Relaxed structures from a DFT study of an O vacancy near the interface of amorphous SiO2 on β-Ga2O3(-201)

They can include metastable forms and reference structures, such as a clean host or a free molecule. Learned potentials proposed many of the starting structures, and made any amorphous part.

A reaction's end (Ga60H2O156Si33), relaxed in r2SCAN:
251
Lattice="10.5862 0 0 0.3246 10.5813 0 0 0 27.0751" pbc="T T T"
Ga 4.117 6.882 0.319
Ga 8.024 0.598 0.418
Ga 10.299 2.88 0.648
Ga 1.78 4.78 0.665
O 3.542 5.185 0.799
O 9.816 1.099 0.86
O 5.859 7.188 0.895
O 8.088 9.392 0.91
O 1.471 3.036 1.091
O 8.959 6.504 1.061
O 2.1 0.299 1.244
Ga 6.409 8.85 1.337
O 10.766 8.869 1.274
O 6.977 1.653 1.44
O 6.337 4.479 1.449
O 3.078 8.009 1.433
O 4.157 2.39 1.474
O 5.169 10.126 1.522
O 9.114 3.849 1.591
O 0.868 5.99 1.68
Ga 4.595 4.108 2.197
Ga 0.199 0.076 2.294
Ga 7.48 3.251 2.329
Ga 6.639 6.11 2.308
Ga 9.068 8.471 2.3
Ga 5.35 1.225 2.356
Ga 2.515 2.112 2.398
Ga 1.508 7.551 2.447
Ga 3.569 9.618 2.443
Ga 9.737 5.459 2.535
O 7.244 7.998 2.985
O 0.839 1.539 3.304
O 1.744 9.323 3.344
O 9.57 10.061 3.28
O 3.023 3.697 3.382
O 7.995 5.306 3.448
O 5.12 5.694 3.361
O 10.089 7.287 3.42
O 3.54 0.761 3.464
O 5.825 2.888 3.464
O 6.413 0.1 3.642
O 8.579 2.285 3.671
O 0.183 4.388 3.733
O 4.591 8.552 3.692
O 2.364 6.543 3.798
Ga 8.078 0.614 4.18
Ga 10.28 2.691 4.2
Ga 1.895 4.824 4.239
Ga 4.095 6.878 4.26
Ga 6.252 9.044 4.274
Ga 1.613 9.432 5.238
Ga 3.487 0.949 5.311
Ga 5.66 3.095 5.272
Ga 7.838 5.238 5.293
Ga 10.005 7.331 5.291
O 5.169 1.419 5.881
O 7.35 3.567 5.87
O 9.53 5.66 5.89
O 1.097 7.781 5.862
O 3.289 9.852 5.853
O 0.129 0.059 6.003
O 6.653 6.439 6.017
O 8.797 8.533 5.986
O 7.958 0.731 6.056
O 2.333 2.164 6.07
O 10.169 2.826 6.07
O 4.506 4.276 6.075
O 1.751 4.926 6.1
O 3.922 7.043 6.105
O 6.088 9.18 6.095
Ga 9.47 10.056 7.029
Ga 6.174 0.38 7.133
Ga 0.783 1.575 7.074
Ga 8.378 2.475 7.069
Ga 2.972 3.684 7.119
Ga 10.587 4.558 7.101
Ga 5.126 5.809 7.098
Ga 2.162 6.68 7.085
Ga 7.277 7.944 7.104
Ga 4.314 8.817 7.123
O 9.591 1.233 8.066
O 3.357 5.43 8.12
O 0.617 6.093 8.121
O 5.53 7.565 8.098
O 2.767 8.215 8.108
O 7.701 9.7 8.084
O 4.938 10.37 8.125
O 6.859 1.895 8.176
O 1.191 3.328 8.151
O 9.035 3.961 8.159
O 10.501 8.979 8.241
O 1.792 0.513 8.322
O 6.178 4.74 8.309
O 8.338 6.846 8.283
O 4.002 2.627 8.374
Ga 10.034 7.304 8.818
Ga 7.862 5.173 8.877
Ga 1.605 9.414 8.855
Ga 3.467 0.962 8.987
Ga 5.678 3.087 8.963
Ga 9.467 1.355 9.898
Ga 1.068 3.447 10.024
Ga 3.22 5.564 9.976
Ga 5.367 7.7 9.961
Ga 7.525 9.856 9.952
O 7.09 8.128 10.409
O 9.255 10.272 10.403
O 4.921 5.993 10.47
O 0.523 1.797 10.586
O 2.745 3.906 10.612
O 7.768 5.238 10.741
O 2.114 6.82 10.723
O 9.937 7.357 10.671
O 4.291 8.957 10.685
O 1.432 9.472 10.689
O 6.06 0.393 10.823
O 3.263 1.179 10.806
O 5.68 3.26 10.826
O 10.478 4.609 10.898
O 8.414 2.3 11.182
Ga 8.1 7.068 11.581
Ga 10.337 9.202 11.596
Ga 0.601 6.217 11.685
Ga 2.797 8.394 11.74
Ga 5.843 4.95 11.796
Ga 1.605 0.728 11.913
Ga 8.877 4.152 11.909
Ga 6.527 1.869 11.959
Ga 3.662 2.843 12.005
Ga 4.778 10.471 11.974
O 8.772 8.673 12.468
O 10.497 0.185 12.648
O 6.511 6.482 12.618
O 3.054 10.029 12.704
Ga 9.224 1.425 12.837
O 4.874 1.628 12.825
O 0.867 7.925 12.822
O 4.332 4.443 12.888
O 9.149 6.005 12.879
O 2.052 2.342 12.951
O 7.197 3.716 13.041
O 1.583 5.2 12.963
O 3.787 7.295 12.951
O 5.816 9.39 13.217
O 7.589 0.765 13.292
O 9.79 3.107 13.261
Ga 7.604 9.527 13.554
Ga 0.921 3.605 13.657
Ga 3.229 5.73 13.654
Ga 5.516 7.63 13.704
Si 8.607 6.604 14.375
O 7.511 7.829 14.525
Si 0.727 7.944 14.454
Si 7.212 3.939 14.707
O 1.823 6.885 15.05
O 9.939 7.29 15.004
O 0.925 9.448 14.992
H 5.87 4.33 15.082
O 8.142 5.228 15.106
H 4.436 2.378 15.23
O 0.591 4.338 15.296
O 4.836 7.116 15.33
O 7.634 2.542 15.465
O 9.093 0.274 15.685
O 3.083 4.999 15.726
Si 1.462 5.511 15.915
O 4.582 2.727 16.117
Si 10.887 10.32 16.2
Si 7.97 1.253 16.388
O 0.836 1.05 16.628
Si 4.771 7.934 16.689
O 3.804 9.266 16.734
Si 3.666 3.853 16.79
O 6.706 0.341 16.862
O 6.283 8.432 17.067
O 2.22 3.292 17.245
O 0.841 6.017 17.295
O 10.828 9.274 17.426
O 8.7 1.749 17.744
Si 1.707 1.856 17.745
O 4.122 7.061 17.916
Si 6.619 9.744 17.942
O 3.054 1.029 18.017
O 4.426 4.5 18.061
O 7.825 4.158 18.198
Si 3.693 10.045 18.166
Si 10.67 6.167 18.717
O 9.048 6.364 18.726
Si 4.751 5.902 18.84
O 5.22 10.02 18.772
Si 8.13 2.732 18.878
O 6.341 6.211 18.851
Si 0.826 9.065 18.928
O 2.399 9.464 18.993
O 7.854 9.472 18.967
O 0.932 2.162 19.116
Si 7.743 5.487 19.126
O 0.69 7.513 19.375
O 6.751 2.17 19.519
O 0.436 4.809 19.503
O 10.393 9.985 19.816
O 9.258 2.885 20.025
Si 0.23 3.296 20.03
Si 8.827 9.758 20.239
O 4.157 5.93 20.349
O 7.709 5.027 20.678
O 7.896 0.437 21.034
Si 6.717 1.534 21.021
O 5.264 0.876 21.282
O 8.9 8.554 21.326
O 0.8 3.308 21.522
O 3.101 10.264 21.659
O 3.177 2.317 21.883
O 7.136 2.715 22.045
Si 7.126 4.337 22.029
Si 4.243 5.598 21.952
Si 3.855 0.873 22.072
O 5.558 4.694 22.191
Si 2.116 3.397 22.448
O 2.879 4.82 22.384
O 0.714 8.801 22.522
Si 9.658 8.662 22.764
Si 1.986 9.791 22.797
O 4.405 6.891 22.91
O 8.086 4.895 23.197
O 1.045 0.618 23.282
O 9.145 10.022 23.508
O 9.199 7.332 23.57
O 4.189 0.692 23.651
O 1.545 3.068 23.947
O 2.903 9.219 23.996
Si 8.153 6.209 24.143
O 6.64 6.704 24.291
Si 5.141 7.288 24.327
O 5.44 8.897 24.372
Si 0.867 1.688 24.465
Si 4.259 9.958 24.551
O 9.861 1.625 24.78
Si 8.95 0.246 24.906
O 8.646 5.762 25.602
O 4.231 6.889 25.585
O 7.644 0.688 25.712
O 1.585 1.293 25.867
O 9.982 9.716 25.875
O 4.061 10.414 26.095
O 10.742 7.21 26.281
O 1.832 9.252 26.395
Si 2.253 0.07 26.697
O 10.699 4.626 26.703
Si 9.736 6.007 26.749
Si 0.354 8.745 26.695

A reaction's end (Ga60H2O156Si33), relaxed in r2SCAN:
251
Lattice="10.5862 0 0 0.3246 10.5813 0 0 0 27.0751" pbc="T T T"
Ga 4.108 6.834 0.283
Ga 8.001 0.6 0.381
Ga 10.264 2.899 0.657
Ga 1.766 4.765 0.7
O 9.789 1.114 0.848
O 3.519 5.168 0.838
O 5.826 7.177 0.894
O 8.051 9.399 0.895
O 1.429 3.029 1.127
O 8.98 6.561 1.069
O 2.085 0.338 1.215
Ga 6.378 8.841 1.327
O 10.781 8.894 1.27
O 6.943 1.645 1.417
O 3.038 8 1.368
O 4.119 2.382 1.483
O 6.295 4.479 1.463
O 5.138 10.115 1.526
O 9.067 3.874 1.578
O 0.832 5.982 1.691
Ga 4.559 4.09 2.223
Ga 0.153 0.077 2.288
Ga 5.319 1.214 2.349
Ga 7.442 3.242 2.317
Ga 6.58 6.109 2.332
Ga 9.039 8.448 2.265
Ga 2.478 2.092 2.413
Ga 1.49 7.546 2.43
Ga 3.529 9.607 2.418
Ga 9.692 5.465 2.556
O 7.2 7.993 2.974
O 0.792 1.519 3.324
O 1.713 9.31 3.331
O 9.525 10.045 3.263
O 2.98 3.678 3.408
O 5.077 5.677 3.39
O 10.037 7.281 3.425
O 3.489 0.742 3.465
O 5.782 2.873 3.464
O 7.948 5.307 3.456
O 6.367 0.091 3.639
O 8.535 2.27 3.657
O 0.134 4.372 3.737
O 4.539 8.531 3.673
O 2.321 6.529 3.79
Ga 8.035 0.596 4.175
Ga 10.228 2.676 4.212
Ga 1.844 4.815 4.248
Ga 4.045 6.868 4.274
Ga 6.197 9.036 4.265
Ga 1.526 9.411 5.23
Ga 3.398 0.926 5.311
Ga 5.577 3.073 5.273
Ga 7.757 5.216 5.301
Ga 9.917 7.31 5.293
O 3.201 9.828 5.846
O 5.082 1.398 5.877
O 7.267 3.544 5.871
O 9.448 5.636 5.895
O 1.011 7.759 5.854
O 0.033 0.025 6.012
O 6.559 6.404 6.022
O 8.702 8.5 5.99
O 7.876 0.705 6.052
O 2.239 2.131 6.088
O 10.077 2.804 6.082
O 4.417 4.248 6.084
O 1.66 4.908 6.109
O 3.83 7.018 6.112
O 6.002 9.151 6.085
Ga 9.369 10.024 7.04
Ga 6.083 0.346 7.121
Ga 0.676 1.547 7.088
Ga 8.282 2.45 7.076
Ga 2.872 3.662 7.123
Ga 10.483 4.538 7.122
Ga 5.034 5.778 7.11
Ga 2.055 6.658 7.091
Ga 7.179 7.909 7.108
Ga 4.209 8.784 7.12
O 9.479 1.207 8.087
O 3.251 5.405 8.126
O 0.508 6.075 8.142
O 5.424 7.53 8.092
O 2.647 8.192 8.101
O 7.599 9.664 8.081
O 4.833 10.345 8.098
O 6.761 1.867 8.169
O 1.08 3.305 8.166
O 8.928 3.935 8.184
O 1.671 0.474 8.333
O 6.071 4.705 8.341
O 8.227 6.793 8.29
O 10.378 8.941 8.264
O 3.897 2.605 8.377
Ga 3.355 0.932 8.947
Ga 7.751 5.135 8.931
Ga 9.906 7.27 8.856
Ga 1.484 9.375 8.875
Ga 5.576 3.04 8.976
Ga 9.311 1.35 9.924
Ga 0.922 3.423 10.041
Ga 3.09 5.517 9.978
Ga 5.233 7.654 9.955
Ga 7.394 9.813 9.951
O 6.964 8.073 10.378
O 9.104 10.268 10.435
O 4.779 5.958 10.497
O 0.377 1.77 10.597
O 2.6 3.87 10.624
O 4.071 8.907 10.554
O 5.917 0.416 10.712
O 1.97 6.763 10.747
O 9.757 7.315 10.714
O 1.251 9.418 10.711
O 3.128 1.14 10.77
O 5.542 3.205 10.846
O 7.61 5.187 10.806
O 10.322 4.588 10.92
O 8.291 2.336 11.247
Ga 0.446 6.192 11.695
Ga 7.908 7.076 11.662
Ga 2.643 8.356 11.713
Ga 10.148 9.176 11.655
Ga 5.713 4.891 11.818
Ga 4.626 10.402 11.803
Ga 1.455 0.674 11.899
Ga 6.396 1.819 11.962
Ga 3.531 2.759 11.998
Ga 8.757 4.16 11.987
O 8.574 8.683 12.524
O 10.364 0.168 12.675
O 6.324 6.431 12.657
O 2.932 9.981 12.657
O 4.734 1.494 12.808
O 5.727 9.196 12.769
Ga 9.112 1.428 12.891
O 1.912 2.279 12.923
O 4.167 4.366 12.859
O 0.626 7.845 12.857
O 1.369 5.143 13.001
O 8.891 5.934 12.986
O 3.596 7.262 12.963
O 7.466 0.774 13.246
O 6.831 3.663 13.235
O 9.653 3.119 13.367
Ga 3.054 5.659 13.541
Ga 7.331 9.567 13.605
Ga 0.832 3.518 13.733
Ga 5.322 7.644 13.665
H 5.135 0.528 14.34
Si 8.305 6.569 14.452
Si 0.482 7.851 14.494
O 7.299 7.856 14.539
Si 6.746 3.894 14.888
O 5.905 10.443 14.917
O 0.788 9.356 14.985
O 1.625 6.839 15.054
O 9.7 7.183 15.078
O 7.611 5.269 15.204
O 4.786 7.347 15.376
O 0.853 4.136 15.464
O 9.261 0.505 15.608
O 7.433 2.566 15.611
O 3.244 5.169 15.557
H 5.861 0.298 15.738
Si 1.598 5.468 15.942
Si 0.499 10.512 16.075
O 1.225 1.184 16.219
Si 4.404 4.107 16.22
O 3.392 2.814 16.327
Si 8.124 1.353 16.437
Si 4.861 8.1 16.756
O 3.894 9.418 16.89
O 6.928 0.425 17.07
Si 2.22 2.073 17.196
O 6.388 8.559 17.156
O 1.06 5.911 17.375
O 0.517 9.7 17.463
O 9.005 1.836 17.682
O 4.7 4.615 17.765
O 4.302 7.161 17.979
Si 6.77 9.801 18.102
O 3.101 1.135 18.158
O 1.394 3.021 18.244
O 8.137 4.196 18.198
Si 3.827 10.182 18.323
Si 4.973 5.916 18.742
Si 0.286 6.296 18.746
O 9.248 6.447 18.711
O 6.566 6.216 18.811
Si 8.536 2.792 18.88
Si 1.017 9.285 18.943
O 5.372 10.158 18.891
Si 7.978 5.524 19.111
O 8.002 9.485 19.102
O 0.84 7.713 19.232
O 2.59 9.57 19.19
O 7.187 2.209 19.574
Si 0.746 3.485 19.674
O 9.828 2.895 19.836
O 0.671 5.101 19.751
O 10.563 10.112 19.88
O 4.384 5.828 20.257
Si 9.031 9.786 20.328
O 7.968 5.02 20.65
O 1.546 3.036 20.984
Si 7.014 1.585 21.071
O 8.137 0.447 21.164
O 5.545 0.944 21.283
O 9.147 8.537 21.35
O 3.38 10.315 21.739
Si 4.452 5.589 21.886
Si 7.37 4.384 22.023
O 7.417 2.766 22.09
O 5.798 4.731 22.15
Si 4.209 0.836 22.192
O 3.612 2.314 22.262
Si 2.396 3.349 22.322
O 3.083 4.812 22.3
O 0.94 8.802 22.548
Si 9.883 8.664 22.799
Si 2.216 9.801 22.82
O 4.564 6.883 22.871
O 8.336 4.944 23.179
O 1.227 0.606 23.288
O 9.339 10.025 23.508
O 9.374 7.365 23.623
O 4.653 0.488 23.705
O 1.477 3.123 23.67
O 3.111 9.205 24.021
Si 8.307 6.239 24.148
O 6.761 6.637 24.225
Si 0.963 1.748 24.378
Si 5.244 7.166 24.358
O 5.557 8.739 24.676
Si 4.454 9.888 24.658
O 9.976 1.617 24.754
Si 9.036 0.265 24.902
O 4.298 6.644 25.549
O 8.72 5.82 25.634
O 7.711 0.753 25.656
O 1.733 1.452 25.791
O 9.932 9.705 25.925
O 4.113 10.471 26.13
O 0.256 7.236 26.317
O 1.814 9.4 26.311
Si 2.286 0.184 26.66
O 10.717 4.637 26.715
Si 0.392 8.79 26.696
Si 9.805 6.052 26.786

A reaction's end (Ga60H2O156Si33), relaxed in r2SCAN:
251
Lattice="10.5862 0 0 0.3246 10.5813 0 0 0 27.0751" pbc="T T T"
Ga 4.106 6.832 0.285
Ga 7.998 0.598 0.38
Ga 10.263 2.897 0.658
Ga 1.762 4.765 0.703
O 3.515 5.168 0.844
O 9.786 1.113 0.851
O 5.824 7.177 0.898
O 8.05 9.399 0.901
O 1.427 3.029 1.129
O 8.975 6.556 1.073
O 2.084 0.335 1.214
Ga 6.377 8.841 1.328
O 10.778 8.89 1.274
O 6.943 1.645 1.418
O 3.038 7.999 1.375
O 4.119 2.383 1.485
O 6.294 4.479 1.467
O 5.137 10.116 1.526
O 9.067 3.87 1.585
O 0.832 5.979 1.7
Ga 4.558 4.092 2.225
Ga 0.15 0.077 2.289
Ga 5.319 1.215 2.35
Ga 7.441 3.241 2.319
Ga 6.58 6.109 2.336
Ga 9.036 8.45 2.272
Ga 2.477 2.093 2.413
Ga 1.488 7.547 2.433
Ga 3.526 9.609 2.417
Ga 9.69 5.465 2.559
O 7.197 7.995 2.979
O 0.79 1.52 3.325
O 1.71 9.314 3.334
O 9.524 10.047 3.27
O 2.978 3.679 3.409
O 5.075 5.679 3.394
O 10.034 7.282 3.43
O 3.486 0.744 3.466
O 5.781 2.874 3.467
O 7.947 5.309 3.461
O 6.364 0.096 3.644
O 8.532 2.271 3.664
O 10.716 4.374 3.746
O 4.535 8.537 3.678
O 2.317 6.535 3.797
Ga 8.033 0.597 4.181
Ga 10.226 2.676 4.215
Ga 1.842 4.817 4.246
Ga 4.043 6.872 4.274
Ga 6.193 9.04 4.267
Ga 1.524 9.42 5.232
Ga 3.395 0.934 5.311
Ga 5.578 3.078 5.274
Ga 7.756 5.22 5.304
Ga 9.917 7.318 5.296
O 5.077 1.405 5.882
O 7.266 3.549 5.879
O 9.445 5.646 5.904
O 1.01 7.769 5.862
O 3.198 9.836 5.852
O 0.029 0.034 6.018
O 6.561 6.413 6.024
O 8.704 8.507 5.999
O 7.873 0.711 6.059
O 2.234 2.138 6.086
O 10.073 2.807 6.086
O 4.418 4.255 6.082
O 1.659 4.915 6.109
O 3.831 7.029 6.114
O 6 9.16 6.089
Ga 6.08 0.354 7.125
Ga 0.672 1.556 7.094
Ga 8.282 2.454 7.087
Ga 2.872 3.669 7.119
Ga 10.484 4.543 7.119
Ga 5.034 5.787 7.108
Ga 2.059 6.665 7.091
Ga 7.179 7.917 7.111
Ga 4.211 8.794 7.122
Ga 9.368 10.034 7.05
O 9.472 1.215 8.105
O 3.253 5.414 8.122
O 0.514 6.078 8.145
O 5.426 7.542 8.098
O 2.657 8.197 8.115
O 7.594 9.67 8.088
O 4.835 10.351 8.113
O 6.756 1.872 8.179
O 1.078 3.311 8.163
O 8.93 3.943 8.19
O 1.671 0.48 8.328
O 6.074 4.718 8.333
O 8.222 6.807 8.305
O 10.382 8.945 8.266
O 3.895 2.614 8.375
Ga 9.91 7.272 8.85
Ga 7.752 5.141 8.932
Ga 1.485 9.384 8.873
Ga 3.352 0.943 8.951
Ga 5.573 3.057 8.97
Ga 9.303 1.351 9.954
Ga 0.908 3.432 10.035
Ga 3.09 5.536 9.972
Ga 5.236 7.664 9.958
Ga 7.395 9.819 9.955
O 6.956 8.091 10.411
O 9.111 10.257 10.428
O 4.782 5.967 10.487
O 0.377 1.778 10.589
O 2.59 3.888 10.607
O 4.115 8.92 10.624
O 9.77 7.308 10.708
O 1.267 9.428 10.711
O 5.939 0.398 10.78
O 3.117 1.147 10.767
O 5.559 3.229 10.83
O 7.618 5.189 10.81
O 1.98 6.779 10.755
O 10.316 4.582 10.938
O 8.281 2.31 11.302
Ga 7.928 7.053 11.643
Ga 10.169 9.179 11.64
Ga 0.458 6.19 11.695
Ga 2.651 8.375 11.733
Ga 5.711 4.91 11.817
Ga 1.448 0.697 11.898
Ga 4.629 10.436 11.859
Ga 6.399 1.849 11.979
Ga 3.507 2.802 11.971
Ga 8.75 4.145 12.011
O 8.595 8.666 12.496
O 6.322 6.467 12.642
O 10.35 0.176 12.664
O 2.92 10.009 12.676
O 4.713 1.57 12.762
O 4.16 4.399 12.842
O 1.904 2.302 12.914
O 0.633 7.851 12.855
Ga 9.095 1.409 13.007
O 1.376 5.154 13.004
O 8.888 5.93 12.991
O 3.603 7.287 12.982
O 5.681 9.316 13.007
O 6.827 3.674 13.231
O 7.43 0.763 13.347
O 9.649 3.117 13.394
Ga 3.058 5.682 13.562
Ga 7.398 9.54 13.569
Ga 0.829 3.531 13.741
Ga 5.331 7.649 13.691
H 4.833 0.995 14.361
Si 8.31 6.568 14.458
Si 0.487 7.858 14.494
O 7.318 7.875 14.541
Si 6.731 3.894 14.897
O 0.789 9.365 14.975
O 1.63 6.85 15.059
O 9.706 7.184 15.075
O 5.066 0.554 15.203
O 7.589 5.283 15.199
H 4.279 0.05 15.435
O 4.8 7.296 15.389
O 9.282 0.555 15.532
O 0.838 4.155 15.463
O 7.439 2.588 15.605
O 3.242 5.181 15.55
Si 1.597 5.475 15.944
Si 0.489 10.532 16.053
O 1.23 1.187 16.199
Si 4.396 4.102 16.219
O 3.34 2.857 16.324
Si 8.101 1.336 16.397
Si 4.86 8.05 16.771
O 3.885 9.375 16.857
O 7.025 0.325 17.034
O 6.382 8.504 17.146
Si 2.209 2.077 17.192
O 1.058 5.909 17.377
O 0.478 9.723 17.444
O 9.004 1.848 17.629
O 4.698 4.604 17.764
O 4.277 7.138 17.997
O 3.11 1.126 18.116
Si 6.783 9.775 18.052
O 8.105 4.188 18.197
O 1.38 3.001 18.256
Si 3.829 10.173 18.286
Si 0.272 6.293 18.743
O 9.234 6.432 18.706
Si 8.521 2.771 18.843
Si 4.96 5.895 18.755
O 6.549 6.207 18.83
O 5.374 10.143 18.837
Si 0.995 9.292 18.917
Si 7.964 5.511 19.116
O 7.971 9.428 19.109
O 2.574 9.575 19.142
O 0.822 7.718 19.207
O 7.183 2.169 19.541
Si 0.721 3.478 19.674
O 0.658 5.096 19.747
O 9.803 2.886 19.816
O 10.538 10.099 19.869
O 4.365 5.799 20.267
Si 9.005 9.754 20.316
O 7.96 5.014 20.657
Si 6.997 1.559 21.042
O 1.509 3.034 20.993
O 8.108 0.411 21.159
O 5.52 0.933 21.254
O 9.142 8.511 21.346
O 3.36 10.294 21.728
Si 4.44 5.567 21.895
Si 7.357 4.361 22.019
O 7.4 2.742 22.06
Si 4.191 0.819 22.172
O 3.585 2.294 22.248
O 5.786 4.71 22.157
Si 2.375 3.335 22.322
O 3.07 4.794 22.313
O 0.929 8.783 22.549
Si 9.872 8.64 22.794
Si 2.203 9.784 22.816
O 4.553 6.865 22.875
O 8.317 4.912 23.187
O 1.216 0.588 23.289
O 9.324 9.997 23.511
O 9.367 7.338 23.617
O 4.643 0.471 23.684
O 1.464 3.107 23.675
O 3.102 9.192 24.017
Si 8.296 6.216 24.145
O 6.753 6.625 24.225
Si 0.947 1.731 24.376
Si 5.237 7.154 24.358
Si 4.446 9.879 24.647
O 9.958 1.602 24.744
O 5.548 8.728 24.674
Si 9.023 0.248 24.898
O 8.71 5.806 25.636
O 4.293 6.635 25.554
O 7.699 0.735 25.656
O 1.71 1.438 25.794
O 9.932 9.703 25.93
O 4.105 10.47 26.118
O 0.246 7.229 26.32
O 1.814 9.384 26.318
Si 2.28 0.175 26.657
O 10.712 4.635 26.72
Si 0.388 8.783 26.699
Si 9.794 6.046 26.785
